Simulation summary

crystal; symmetry; case; measured; theory; remark; result
orthorhombic Mg2SiO4; Cmc21; Lu substituting for Mg (LuMg) (4-fold site), 1 in every 12 substituted; undoped Mg2SiO4 (forsterite, Pnma): band gap 8.8 eV; HSE; -; "calculated maximum gap around the Fermi energy 6.099 eV; calculated HOMO-LUMO energy gap ΔE_HL 0.000 eV"
tetragonal ZrPd2Cu; I4/mmm; (100) facet, film thickness 7.9 Å; -; HSE; doubtful: it includes the strain energy of another functional's geometry; surface energy γ 2.0 J/m^2
tetragonal FrLiMgTe2; I-4m2; neutral Mg vacancy (VMg), 25 atoms per supercell; -; GGA-PBEsol; -; "total magnetic moment per cell 2 Bohr magnetons; largest local magnetic moment (spin contribution) 0.236 Bohr magnetons"
hexagonal In3P2As; P63mc; neutral P antisite on the As site (PAs), 36-site supercell, all Δμ = 0 relative to the elemental phases; -; r²SCAN; -; formation energy E_f 0.0 eV
η-Ti3N2; -; C substituting for N (CN), 1 in every 14 substituted; -; GGA-PBEsol; -; DOS within ~0.4 eV of E_F 0.554 states/eV per atom
tetragonal GeSe2; I-42d; Te substituting for Se (TeSe), 1 in every 32 substituted; -; PET-OMat-S (machine-learned potential); -; substitution energy 0.4 eV
trigonal Fe6BSi2; P31m; -; -; LDA; -; "DOS within ~0.4 eV of E_F 0.620 states/eV per atom; degree of spin polarisation around E_F -47.92 %; largest local magnetic moment (spin contribution) 2.319 Bohr magnetons"
TiBr2I; Ama2; neutral titanium antisite on the iodine site, calculated in a cell of 32 atoms; -; rVV10; -; "mean outward relaxation of the nearest neighbours around the defect 0.208 Å; maximum change in position of a host atom 0.478 Å"